First-principles data

[r²SCAN+rVV10] hydroxylated anatase TiO2(001) slab with 4.7 terminally bound OH per nm² of surface, Al atom (in C4H10AlO; bonded to O and C, and to 2 O of the surface) of the adsorbed product of the step O-H* + AlMe2(OiPr) → O-AlMe(OiPr)* + CH4, coverage 0.78 per nm² (remark: the real surface's full reconstruction is left out; the product may have lower forms): bond length Al-O = 1.77 Å, bond length Al-C = 1.94 Å, shortest bond length Al-O (to the surface) = 1.75 Å, longest bond length Al-O (to the surface) = 1.83 Å, height above the adsorbate-free surface's top heavy atom = 1.0 Å